| Formula | Symmetry | Method | Magnetic moment per atom [μB/atom] |
|---|---|---|---|
| rhombohedral InAlO3 | #148 | DFT (r2SCAN) | 0.00 |
| monoclinic NiHfS2 | #11 | DFT (r2SCAN) | 0.00 |